First-principles data

r2SCAN run on hexagonal Gd2O3 (P-3m1) finished: root-mean-square displacement of gadolinium along the c axis at 298 K = 0.070 Å, rms displacement of Gd perpendicular to c at 298 K = 0.072 Å, root-mean-square displacement of oxygen along the c axis at 298 K = 0.089 Å, rms displacement of O perpendicular to c at 298 K = 0.089 Å